{"compound": "monoclinic LaNa2O4Y", "space_group": "P2/m", "method": "r²SCAN + spin-orbit coupling", "VB spin splitting [meV]": 0.00, "valence-band spin-splitting coefficient α [eV Å]": 0.00, "spin splitting ΔCB [meV]": 0.00, "conduction-band spin-splitting coefficient α [eV Å]": 0.00}
{"compound": "orthorhombic Ag2BiSbSe4", "space_group": "Imma", "method": "r²SCAN + spin-orbit coupling", "VB spin splitting [meV]": 0.00, "valence-band spin-splitting coefficient α [eV Å]": 0.00, "spin splitting ΔCB [meV]": 0.00, "conduction-band spin-splitting coefficient α [eV Å]": 0.00}
{"compound": "tetragonal AgAuF6Pd", "space_group": "P4_2nm", "method": "r²SCAN + spin-orbit coupling", "VB spin splitting [meV]": 17, "spin splitting ΔCB [meV]": 6, "conduction-band spin-splitting coefficient α [eV Å]": 0.16}
{"compound": "monoclinic C10H8O2", "space_group": "P2_1", "method": "r²SCAN + spin-orbit coupling", "VB spin splitting [meV]": 0.00, "spin splitting ΔCB [meV]": 0.00}
{"compound": "Cs2AgAsBr6", "space_group": "Fm-3m", "method": "r²SCAN + spin-orbit coupling", "VB spin splitting [meV]": 0.00, "valence-band spin-splitting coefficient α [eV Å]": 0.00, "spin splitting ΔCB [meV]": 0.00, "conduction-band spin-splitting coefficient α [eV Å]": 0.00}
{"compound": "orthorhombic Mg2S4Zr", "space_group": "Cmcm", "method": "r²SCAN + spin-orbit coupling", "VB spin splitting [meV]": 0.00, "valence-band spin-splitting coefficient α [eV Å]": 0.00, "spin splitting ΔCB [meV]": 0.00, "conduction-band spin-splitting coefficient α [eV Å]": 0.00}
{"compound": "CCl2F2", "space_group": "Fdd2", "method": "r²SCAN + spin-orbit coupling", "VB spin splitting [meV]": 5, "spin splitting ΔCB [meV]": 0.00}
{"compound": "GaSnAsO6", "space_group": "P-31c", "method": "r²SCAN + spin-orbit coupling", "VB spin splitting [meV]": 0.00, "valence-band spin-splitting coefficient α [eV Å]": 0.00, "spin splitting ΔCB [meV]": 0.00, "conduction-band spin-splitting coefficient α [eV Å]": 0.00}
{"compound": "CuInAt4", "space_group": "I-4", "method": "r²SCAN + spin-orbit coupling", "VB spin splitting [meV]": 3, "valence-band spin-splitting coefficient α [eV Å]": 0.20, "spin splitting ΔCB [meV]": 50, "conduction-band spin-splitting coefficient α [eV Å]": 1.4}
{"compound": "KTlCr2O8", "space_group": "P-3", "method": "r²SCAN + spin-orbit coupling", "VB spin splitting [meV]": 0.00, "valence-band spin-splitting coefficient α [eV Å]": 0.00, "spin splitting ΔCB [meV]": 0.00, "conduction-band spin-splitting coefficient α [eV Å]": 0.00}
{"compound": "monoclinic C20H14F2", "space_group": "P2_1/c", "method": "r²SCAN + spin-orbit coupling", "VB spin splitting [meV]": 0.00, "valence-band spin-splitting coefficient α [eV Å]": 0.00, "spin splitting ΔCB [meV]": 0.00, "conduction-band spin-splitting coefficient α [eV Å]": 0.00}
{"compound": "monoclinic C7H9N3O", "space_group": "P2_1/c", "method": "r²SCAN + spin-orbit coupling", "VB spin splitting [meV]": 0.00, "valence-band spin-splitting coefficient α [eV Å]": 0.00, "spin splitting ΔCB [meV]": 0.00, "conduction-band spin-splitting coefficient α [eV Å]": 0.00}
{"compound": "rhombohedral B6H3LuO12", "space_group": "R3c", "method": "r²SCAN + spin-orbit coupling", "VB spin splitting [meV]": 3, "spin splitting ΔCB [meV]": 0.00}
{"compound": "Ti2Ni2InBi", "space_group": "I-42d", "method": "r²SCAN + spin-orbit coupling", "VB spin splitting [meV]": 0.00, "spin splitting ΔCB [meV]": 13, "conduction-band spin-splitting coefficient α [eV Å]": 0.29}
{"compound": "PdBrCl", "space_group": "P21/c", "method": "r²SCAN + spin-orbit coupling", "VB spin splitting [meV]": 0.00, "valence-band spin-splitting coefficient α [eV Å]": 0.00, "spin splitting ΔCB [meV]": 0.00, "conduction-band spin-splitting coefficient α [eV Å]": 0.00}
{"compound": "monoclinic As3Ca2Cd2", "space_group": "C2/m", "method": "r²SCAN + spin-orbit coupling", "VB spin splitting [meV]": 0.00, "valence-band spin-splitting coefficient α [eV Å]": 0.00, "spin splitting ΔCB [meV]": 0.00, "conduction-band spin-splitting coefficient α [eV Å]": 0.00}